CuPdSn6 [R-3] (on the lattice of CuAuSn6) was studied in DFT-PBEsol, where its ⟨d$_{NN}$⟩ equals 2.669 Å and its average Pd-site bond length (6 nearest neighbors) equals 2.693 Å.
Within DFT-PBEsol, BaAlGeH [P3m1] (+1.5% uniaxial strain along [0001], other dimensions held) is found to have a ⟨d$_{NN}$⟩ of 2.152 Å, a shortest Ge nearest-neighbour distance of 2.538 Å and a longest center-to-vertex distance in the Ge coordination polyhedron of 2.538 Å.
LiIn$_{5}$S$_{4}$Se$_{4}$ [P$\bar{4}$2m] (+2% uniaxial strain along [110], other dimensions held) was studied in DFT-r2SCAN, where its ⟨d$_{NN}$⟩ equals 2.508 Å, its shortest Li nearest-neighbour distance equals 2.454 Å and its longest center-to-vertex distance in the Li coordination polyhedron equals 2.461 Å.
ordered Mg$_{0.2}$Cd$_{0.8}$S$_{0.6}$Te$_{0.4}$ [R3m] (on the lattice of MgZn4S3Te2) was studied in DFT-r2SCAN, where its ⟨d$_{NN}$⟩ equals 2.462 Å and its average Cd-site bond length (4 nearest neighbors) equals 2.480 Å.
Within DFT-PBEsol, RbKZnTe [F-43m] (on the lattice of RbKHgTe) is found to have a ⟨d$_{NN}$⟩ of 3.600 Å and an average Zn-site bond length (8 nearest neighbors) of 3.600 Å.
Zr3W2 [I4/mmm] (on the lattice of Ta3W2) was studied in DFT-r2SCAN, where its ⟨d$_{NN}$⟩ equals 2.756 Å and its average distance from the Zr site to its first coordination shell equals 2.966 Å.
Within DFT-r2SCAN, PdSn$_{3}$ [Cmce] (+3% biaxial strain in the (100) plane, other dimensions held) is found to have a ⟨d$_{NN}$⟩ of 2.865 Å, a shortest Pd nearest-neighbour distance of 2.847 Å and a longest center-to-vertex distance in the Pd coordination polyhedron of 2.953 Å.
ordered ScCo$_{2}$Sn$_{0.5}$Ge$_{0.5}$ [P4/nmm] (on the lattice of Sc2Ir4SnGe) was studied in DFT-r2SCAN, where its ⟨d$_{NN}$⟩ equals 2.717 Å and its average Co-site bond length (12 nearest neighbors) equals 2.835 Å.
Mn$_{2}$FePtPd$_{2}$ [P4mm] (on the lattice of Mn2FePtNi2) was studied in DFT-PBEsol, where its ⟨d$_{NN}$⟩ equals 2.539 Å and its average Pd-site bond length (12 nearest neighbors) equals 2.600 Å.
Within DFT-PBEsol, CoNi$_{4}$Cu$_{3}$ [P3m1] (on the lattice of CoAg4Cu3) is found to have a ⟨d$_{NN}$⟩ of 2.450 Å and an average Ni-site bond length (12 nearest neighbors) of 2.589 Å.
Within DFT-PBEsol, ordered Cd$_{0.25}$Zn$_{0.75}$S$_{0.75}$Se$_{0.25}$ [Cm] (on the lattice of MgZn3S3Se) is found to have a ⟨d$_{NN}$⟩ of 2.343 Å and an average Cd-site bond length (4 nearest neighbors) of 2.489 Å.
Within DFT-PBEsol, MnFe$_{8}$Pt$_{3}$Pd$_{4}$ [P4mm] (on the lattice of MnFe8Co3Pd4) is found to have a ⟨d$_{NN}$⟩ of 2.513 Å and an average distance from the Pt site to its first coordination shell of 2.619 Å.
Ca$_{2}$Pd$_{2}$Zn [Immm] (+3.6% shear strain between [010] and [100]) was studied in DFT-r2SCAN, where its ⟨d$_{NN}$⟩ equals 2.734 Å, its shortest Ca nearest-neighbour distance equals 3.011 Å and its longest center-to-vertex distance in the Ca coordination polyhedron equals 3.737 Å.
Within DFT-HSE06, ilmenite-type zinc metastannate [R$\bar{3}$] (-3% uniaxial strain along [0001], other dimensions held) is found to have a ⟨d$_{NN}$⟩ of 2.022 Å, a shortest O nearest-neighbour distance of 2.021 Å and a longest center-to-vertex distance in the O coordination polyhedron of 2.270 Å.
Within DFT-HSE06, CaGe$_{2}$S$_{3}$ [I4/mmm] (on the lattice of CaSn2S3) is found to have a ⟨d$_{NN}$⟩ of 2.640 Å and an average Ge-site bond length (6 nearest neighbors) of 2.865 Å.
Ba2Si3O8 [P21] (+1.5% biaxial strain in the (001) plane, other dimensions held) was studied in DFT-r2SCAN, where its ⟨d$_{NN}$⟩ equals 1.779 Å, its shortest O nearest-neighbour distance equals 1.582 Å and its longest center-to-vertex distance in the O coordination polyhedron equals 1.672 Å.
Within DFT-r2SCAN, Bi$_{2}$GeN [P6$_{3}$/mmc] (on the lattice of Sc2GeN) is found to have a ⟨d$_{NN}$⟩ of 2.447 Å and an average Bi-site bond length (3 nearest neighbors) of 2.365 Å.
Within DFT-r2SCAN, Sc$_{6}$Zn$_{5}$In [Cmmm] (on the lattice of Sc6Zn5Al) is found to have a ⟨d$_{NN}$⟩ of 2.849 Å and an average In-site bond length (14 nearest neighbors) of 3.124 Å.
zirconium triselenide [P2$_{1}$/m] (+2.25% shear strain between [010] and [100]) was studied in HSE06+D3, where its ⟨d$_{NN}$⟩ equals 2.529 Å, its shortest Zr nearest-neighbour distance equals 2.723 Å and its longest center-to-vertex distance in the Zr coordination polyhedron equals 2.871 Å.
Within DFT-HSE06, beta-molybdenum disilicide [P6$_{2}$22] (+1.6% biaxial strain in the (10-10) plane, other dimensions held) is found to have a ⟨d$_{NN}$⟩ of 2.577 Å, a shortest Mo nearest-neighbour distance of 2.586 Å and a longest center-to-vertex distance in the Mo coordination polyhedron of 2.695 Å.
PdPtGe [P63mc] (+2.4% biaxial strain in the (0001) plane, other dimensions held) was studied in DFT-r2SCAN, where its ⟨d$_{NN}$⟩ equals 2.553 Å, its shortest Pt nearest-neighbour distance equals 2.535 Å and its longest center-to-vertex distance in the Pt coordination polyhedron equals 2.956 Å.
Within DFT-r2SCAN, Cd$_{3}$SnTe$_{4}$ [Pm$\bar{3}$m] (+0.75% shear strain between [110] and [001]) is found to have a ⟨d$_{NN}$⟩ of 3.071 Å, a shortest Cd nearest-neighbour distance of 3.071 Å and a longest center-to-vertex distance in the Cd coordination polyhedron of 3.071 Å.
YTiF$_{6}$ [Fm$\bar{3}$m] (-0.5% biaxial strain in the (110) plane) was studied in DFT-r2SCAN (remark: doubtful: the run may have ended in a false, metastable or unconverged electronic or spin state), where its ⟨d$_{NN}$⟩ equals 1.990 Å, its shortest F nearest-neighbour distance equals 1.961 Å, its longest center-to-vertex distance in the F coordination polyhedron equals 2.172 Å and its ε$_{zz}$ (z normal to the (110) plane) equals 0.453 %.
Within DFT-HSE06, ordered In$_{0.2}$Al$_{0.8}$P$_{0.8}$Sb$_{0.2}$ [R3m] (+3% biaxial strain in the (0001) plane, other dimensions held) is found to have a ⟨d$_{NN}$⟩ of 2.425 Å, a shortest Sb nearest-neighbour distance of 2.607 Å and a longest center-to-vertex distance in the Sb coordination polyhedron of 2.836 Å.